Simulation summary

[HSE06@PBE] antifluorite K2Te, neutral tellurium vacancy defect (v_Te), 24-atom cell: theoretical largest energy gap near the Fermi level = 1.623 eV, theoretical electronic gap between occupied and empty levels = 1.168 eV